First-principles data

formula	system	functional	remark	result
the gas-phase reaction [ZrF4]2 → 2 ZrF4	-	ωB97M(2)//PBE0-D3(BJ)	not checked against measurements	dissociation enthalpy at 298 K 97.4 kJ/mol
gas-phase reaction [Zn(Me-amd)2]2 → 2 Zn(Me-amd)2	Me-amd: N,N'-dimethylacetamidinato	PBE0-D3(BJ)	not checked against measurements	dissociation enthalpy at 298 K 132.4 kJ/mol; reaction entropy at a temperature of 298 K and a pressure of 1 bar 244 J/(mol K)
the gas-phase reaction [Hf(NHMe)4]2 → 2 Hf(NHMe)4	-	PBE0-D3(BJ)	not checked against measurements	dissociation enthalpy at 298 K 155.4 kJ/mol; reaction entropy at a temperature of 298 K and a pressure of 1 bar 261 J/(mol K)
gas-phase reaction [ZnHI]2 → 2 ZnHI	-	CCSD(T)//PBE0-D3(BJ)	not checked against measurements	dissociation enthalpy at 298 K 65.4 kJ/mol
gas-phase reaction [In(nPr)3]2 → 2 In(nPr)3	-	ωB97M-V//PBE0-D3(BJ)	the dimer is a loose pair	dissociation enthalpy at 298 K 33.8 kJ/mol; reaction Gibbs free energy at 298 K and 1 bar -24 kJ/mol; reaction Gibbs free energy at 500 K and 1 bar -65 kJ/mol; reaction Gibbs free energy at 700 K and 1 bar -107 kJ/mol
gas-phase reaction [CuF]2 → 2 CuF	-	CCSD(T)//PBE0-D3(BJ)	not checked against measurements; a large T1 diagnostic	dissociation enthalpy at 298 K 196.2 kJ/mol
gas-phase reaction Mo3F15 → 3 MoF5	-	PBE0-D3(BJ)	not checked against measurements; a ground state's spin is unsure	enthalpy of dissociation at 298 K 219.9 kJ/mol; entropy change on reaction at a temperature of 298 K and a pressure of 1 bar 392 J/(mol K)
gas-phase reaction [AlH2(SH)]2 → 2 AlH2(SH)	-	PBE0-D3(BJ)	not checked against measurements	dissociation enthalpy at 298 K 168.0 kJ/mol; reaction entropy at a temperature of 298 K and a pressure of 1 bar 183 J/(mol K)